Compound	Case	Functional	Remark	Result
In-Ga-Zn oxide (amorphous, 10:1:1 metal atomic ratio)	O atom (bonded to 4 In at 2.10 to 2.20 Å), defect-free, quenched sample 1	r2SCAN with semicore states	such values missed their lab check; a learned potential made the glass	C_Q(¹⁷O) 2.51 MHz
amorphous InGaZnO4	O atom (bonded to 1 Ga and 2 Zn; 2.71 Å from the defect) at interstitial H (charge -1; as H on metal; nearest metals Zn at 1.7 Å, In at 1.9 Å, Zn at 2.7 Å, In at 2.9 Å and Ga at 3.3 Å)	DFT-r2SCAN	such values missed their lab check; a learned potential made the glass; usually not the lowest form at this charge; includes a lasting rearrangement of the glass; the sign means little, as η is near 1	C_Q(¹⁷O) -3.93 MHz; electric field gradient asymmetry parameter 0.95
In-Ga-Zn oxide (amorphous, 4:2:3 metal atomic ratio)	O atom (bonded to 2 In and 2 Ga; 2.89 Å from the defect) at an O vacancy holding two H (charge +2; as one H on metal and a hydroxyl; the missing O was bonded to 3 In and 1 Zn; nearest metals In at 2.0 Å, Zn at 2.1 Å, In at 2.3 Å, In at 2.7 Å and Ga at 3.1 Å)	DFT-r2SCAN	such values missed their lab check; a learned potential made the glass	C_Q(¹⁷O) 1.47 MHz; electric field gradient asymmetry parameter 0.53
amorphous In-Ga-Zn oxide (In:Ga:Zn = 1:3:2)	O atom (bonded to 1 In, 1 Ga and 2 Zn at 1.89 to 2.24 Å), defect-free, quenched sample 3	DFT-r2SCAN	such values missed their lab check; a learned potential made the glass	C_Q(¹⁷O) -2.36 MHz; electric field gradient asymmetry parameter 0.57
In-Zn-O in the amorphous phase (In:Zn at. ratio 1:2)	O atom (bonded to 1 In and 3 Zn; 3.27 Å from the defect) at an O vacancy holding one H (charge +1; as H on metal; the missing O was bonded to 2 In and 2 Zn; nearest metals Zn at 1.9 Å, In at 2.1 Å, In at 2.3 Å, Zn at 2.9 Å and Zn at 3.5 Å)	LAK on r2SCAN geometries	such values missed their lab check; a learned potential made the glass	C_Q(¹⁷O) 1.61 MHz
amorphous In2O3	O atom (bonded to 4 In; 3.97 Å from the defect) at an O vacancy holding two H (charge 0; as two H on metals; the missing O was bonded to 4 In; nearest metals In at 1.8 Å, In at 2.4 Å, In at 2.5 Å, In at 3.1 Å and In at 3.7 Å)	LAK on r2SCAN geometries	such values missed their lab check; a learned potential made the glass	C_Q(¹⁷O) 1.46 MHz
In-Ga-O in the amorphous phase (In:Ga at. ratio 3:1)	O atom (bonded to 4 In; 2.78 Å from the defect) at an O vacancy (charge +2; the missing O was bonded to 2 In and 1 Ga; nearest metals In at 2.4 Å, In at 2.5 Å, Ga at 3.0 Å, In at 3.2 Å and Ga at 3.4 Å)	LAK on r2SCAN geometries	such values missed their lab check; a learned potential made the glass	C_Q(¹⁷O) -2.90 MHz
amorphous In-Ga-Zn oxide (In:Ga:Zn = 5:1:3)	O atom (bonded to 2 Ga and 1 Zn at 1.79 to 1.94 Å), defect-free, quenched sample 4	DFT-r2SCAN	such values missed their lab check; a learned potential made the glass	C_Q(¹⁷O) 5.86 MHz; electric field gradient asymmetry parameter 0.14